Q: What does r2SCAN+rVV10 give for Al2TeSe2 in I41md (at 300 K)?
A: The cubic forces at classical thermal displacements percent of harmonic is 18, the four phonon percent of heat carrying phonons scattering is 10 and the tunnelling percent of conductivity is 2.